β-Si3N4(0001) slab terminated by 6.0 NH2 and 6.0 NH per square nanometer of surface, surface N atom (bonded to 2 Si, and to Si of the adsorbate; 1.3 Å below the adsorbate-free surface's top heavy atom) beside the adsorbed product of the step N-H* + N-SiH(NMe2)2* → (N)2SiH(NMe2)* + HNMe2 (earlier: SiH(NMe2)3 binds at N-H and loses NMe2 as HNMe2), coverage = 0.67/nm2 | r2SCAN ΔSCF on r2SCAN+rVV10 geometries (remark: its lab check passed, but had no case like this; the product may have lower forms) | N 1s core-electron binding energy (CEBE) from the adsorbate-free substrate's vacuum level on a scale anchored to one measured line 400.79 eV | nitrogen 1s core-electron binding energy shift (ΔCEBE) from the same level in the substrate 0.37 eV | N 1s BE shift from the substrate line (initial-state part only) 0.33 eV | ΔBE_final(N 1s) vs. substrate peak 0.04 eV